Q: What does HSE give for CsK2Cl3 in Immm, #71?
A: The formation energy is -2.07 eV per atom.

Task: estimate the PET-OMat-S (machine-learned potential) result for ordered Mg0.2Cd0.6Hg0.2Te in Cm, #8 (remark: without LO-TO splitting).
Answer: highest zone-center phonon 240 cm⁻¹

Q: What does PET-MAD-S 1.6+D3(BJ) (machine-learned potential) give for the (1 1 0) face of Fr2KYBr6 in Fm-3m, #225 (12.4 Å thick film)?
A: The surface energy is 0.21 J/m².

Q: What does r²SCAN give for the (10-10) face of MnNi3Zn2 in P-3m1, #164 (7.0 Å thick film)?
A: The magnetic moment is 0.80 μB per atom.

Task: estimate the HSE result for BaPbTiNbO6 in I4/mmm, #139.
Answer: density of states within about 0.4 eV of the Fermi level 0.186 states/eV per atom

Q: What does GGA-PBEsol give for the (1 0 0) face of YCuBC in P4/nmm, #129 (8.9 Å thick film)?
A: The surface energy is 2.15 J/m².

Q: What does GGA-PBEsol give for a Si_Cu center (next to 4 Al and 4 Cu) in D03 Cu3Al (1 out of 24)?
A: The density of states within about 0.4 eV of the Fermi level is 0.261 states/eV per atom.

Q: What does PET-OMAD-S (machine-learned potential) give for the (10-10) face of Ti3Nb3Ge2Si in P-62m, #189 (11.8 Å thick film)?
A: The surface energy is 2.26 J/m².

Q: What does rVV10 give for a neutral Te vacancy (site 5 of 6) in TaTe3 in P21/m (32-atom cell) (remark: doubtful)?
A: The net spin moment of the cell is 0.428 μB and the largest spin moment on one atom is 0.112 μB.

Q: What does GGA-PBEsol give for IrCoGa2 in P4/mmm, #123?
A: The lowest optical phonon at the zone centre (negative if imaginary) is 107.8 cm⁻¹.

Q: What does r²SCAN give for the (10-10) face of LaScPt2Ge2 in P-3m1, #164 (7.6 Å thick film)?
A: The density of states within about 0.2 eV of the Fermi level is 0.609 states/eV per atom.

Q: What does GGA-PBEsol give for the (10-11) face of Nb6Mn7 in R-3m, #166 (4.1 Å thick film)?
A: The calculated band gap is 0.00 eV.

Q: What does GAM give for a Cs_K center in KNp2Se6 in Immm, #71 (1 out of 4)?
A: The density of states within about 0.4 eV of the Fermi level is 1.095 states/eV per atom, the spin polarisation near the Fermi level is 90.05 %, the net spin moment of the cell is 26 μB and the largest spin moment on one atom is 3.645 μB.

Q: What does TM give for a sheet of ordered SnS1.5Te0.5 (remark: doubtful)?
A: The electron affinity is 5.56 eV.

Q: What does HSE06+D3(BJ) give for a S_Te center (site 7 of 7) in Bi3Sb3Se2Te7 in P3m1, #156 (1 out of 21) (remark: doubtful: it includes the strain energy of another functional's geometry)?
A: The substitution energy is -0.18 eV.

Q: What does GGA-PBEsol give for a neutral v_N center in Hf4TiCN4 in I4/m, #87 (30 atoms per supercell, pure elements as reference)?
A: The formation energy is 3.38 eV.